{"formula": "amorphous InGaZnO4 of low density (5.24 g/cm³)", "case": "O atom (neighbours Zn at 1.84 Å (which has 3 O), Ga at 1.86 Å (4 O), Zn at 1.90 Å (4 O); 3.05 Å from the defect) at an O vacancy (charge +2; the missing O was bonded to 2 Ga and 1 Zn; nearest metals Zn at 2.8 Å, Ga at 3.0 Å, Ga at 3.1 Å, Ga at 3.1 Å and Zn at 3.1 Å)", "xc": "r2SCAN with a full core hole", "remark": "such values missed their lab check; a learned potential made the glass; includes a lasting rearrangement of the glass", "change in oxygen K-edge X-ray absorption onset energy from that of the same atom without the defect [eV]": 0.01, "O K-edge XANES centroid shift (same atom, with defect minus without) [eV]": 0.04}